Calculations on an Au-on-Co substitution (Au_{Co}) (site 1 of 5) in Fe3Co5 (P3m1, no. 156) (20% Au) with PBEsol yield a density of states within about 0.4 eV of the Fermi energy of 1.289 states/eV per atom, a spin polarisation near the Fermi level of -42.58 % and a largest local magnetic moment (spin contribution) of 2.631 μ_B.
With LDA, we obtain for Ta3AsP2 (P-6m2, no. 187) (remark: doubtful: it includes the strain energy of another functional's geometry) an E_form of -0.88 eV/atom.
Calculations on TaRu3 (C2/m, no. 12) with r2SCAN yield a density of states within about 0.4 eV of the Fermi energy of 0.987 states/eV per atom.
With SevenNet-0 (machine-learned potential), we obtain for Pt4Ni3Sn (I4/mmm, no. 139) a wavenumber of the lowest-lying optical phonon at the Brillouin zone centre (negative if imaginary) of 70.17 cm^-1.
With r2SCAN, we obtain for In8N3Sb5 (Cm, no. 8) a unit cell dimension a of 7.272 angstrom, a b of 4.198 angstrom and a cell length c of 28.47 angstrom.
Calculations on SrNbO3 (R-3c, no. 167) with optB88-vdW (remark: doubtful) yield a density of states within about 0.4 eV of the Fermi energy of 0.302 states/eV per atom.
With LDA, we obtain for an Al-on-Sn substitution (Al_{Sn}) (site 1 of 2) in ZrSn3Se8 (P2/m, no. 10) (1 in 9) a ΔE_sub of -0.78 eV.
Calculations on Li2ThBr6 (P-31m, no. 162) with rVV10 yield a volume of 29.3 Å³/atom.
Calculations on the (010) surface of Al2O3 (C2/c) (8.6 Å film) with HSEsol yield an ionization energy of 8.26 eV.
Calculations on P substituting for N (site 1 of 2) in In3BN4 (P63mc) (1 in 16) with MACE-MPA-0 (machine-learned potential) yield a ΔE_sub of 0.88 eV.
With HSE06, we obtain for the (101) surface of Mo4Rh5Zn (P4/mmm) (10.8 Å film) a computed band gap Eg of 0.00 eV.
Calculations on rhombohedral V2O3 with r2SCAN yield a density of states within about 0.4 eV of the Fermi energy of 0.483 states/eV per atom, a spin polarisation near the Fermi level of 99.28 % and a largest local magnetic moment (spin contribution) of 1.903 μ_B. Experiment gives it an ordered moment of 1.2 μB (for V).
Calculations on a (10-10) slab of InBiO2 (P63/mmc, no. 194) (11.6 Å film) with PBEsol yield a WF of 4.07 eV.
With GW (G0W0 from HSE06), we obtain for Rb2Ba2AsSb (P4mm) a computed band gap Eg of 1.46 eV.
Calculations on a Ba-on-Sr substitution (Ba_{Sr}) in SrCa2ZnN (Pmmm, no. 47) (1 in 6) with optB88-vdW yield a density of states within about 0.4 eV of the Fermi energy of 0.716 states/eV per atom.
With HSE06, we obtain for a (11-20) slab of Ga3AlPSb3 (P3m1, no. 156) (4.2 Å film) a mean nearest-neighbour (NN) spacing of 2.489 angstrom, a slab thickness between the outermost nuclei of 2.838 angstrom and a shortest nearest-neighbor distance of 2.299 angstrom.
With SOGGA, we obtain for a neutral Ga vacancy defect (Vac_{Ga}) (site 2 of 3) in Ba2Zn3Ga4Sn (P-4m2, no. 115) (30-atom cell) a density of states within about 0.4 eV of the Fermi energy of 0.368 states/eV per atom.
Calculations on Mg3Sc5MnSi6 (C2/m, no. 12) (far pair) with SevenNet-l3i5 (machine-learned potential) yield a pair binding energy (negative = bound) of -0.112 eV.
Calculations on a neutral C vacancy (site 1 of 5) in Si7C5 (Pm) (48-atom cell) with PBEsol yield a density of states within about 0.4 eV of the Fermi energy of 0.169 states/eV per atom.
Calculations on a Hg-on-Al substitution (Hg_{Al}) (4-fold site) in BaPt2Al2 (Cmme, no. 67) (1 in 12) with r2SCAN yield a ΔE_sub of 0.87 eV.
With PBEsol, we obtain for a (11-20) slab of MgCdTe2 (R3m, no. 160) (4.6 Å film) an electron affinity χ of 3.26 eV.
With LAK, we obtain for Ge substituting for Si in SiN2 (Pa-3) (1 in 8) a computed largest eigenvalue gap in the neighborhood of the Fermi level of 5.346 eV and a computed E_LUMO − E_HOMO of 5.346 eV.
With TASK, we obtain for Sr2AcYO4I2 (Amm2) a computed band gap Eg of 4.92 eV.
With PBEsol, we obtain for a neutral Ru vacancy defect (Vac_{Ru}) in YMnRuC2 (I-4m2, no. 119) (25-atom cell, from the pure elements) a formation enthalpy of 1.64 eV.
With LDA, we obtain for the (100) surface of CoCrAs2 (Pmn21) (3.5 Å film) a WF of 5.26 eV.
Calculations on MgYRh (Pnma, no. 62) with PBEsol yield a volume of 20.0 Å³/atom.
Calculations on Pd substituting for Ni in TaNi (P63/mmc) (1 in 18) with LDA yield a density of states within about 0.4 eV of the Fermi energy of 1.107 states/eV per atom.
With r2SCAN, we obtain for a (11-20) slab of K2Na2HgAs2 (R-3m, no. 166) (10.6 Å film) an ionization energy of 3.25 eV.
With PBEsol+SOC, we obtain for a Mn-on-Al substitution (Mn_{Al}) (site 1 of 2) in D022 VAl3 (16.7% Mn) a density of states within about 0.4 eV of the Fermi energy of 0.799 states/eV per atom, a cell spin magnetic moment of 3.583 μ_B, a largest local magnetic moment (spin contribution) of 2.906 μ_B and a maximum absolute local orbital moment of 0.021 μ_B.
With SevenNet-l3i5 (machine-learned potential), we obtain for AuAl8 (I4/mmm, no. 139) (remark: without LO-TO splitting) a highest optical phonon frequency at Γ of 259 cm^-1.
With BEEF-vdW, we obtain for MoMn2Co (Fm-3m) (remark: doubtful) a density of states within about 0.4 eV of the Fermi energy of 0.600 states/eV per atom, a spin polarisation near the Fermi level of 11.41 % and a largest local magnetic moment (spin contribution) of 2.143 μ_B.
Calculations on a (110) slab of GeSi3 (I-42d, no. 122) (11.6 Å film, hydrogen-capped) with TASK yield an ionization energy of 4.65 eV.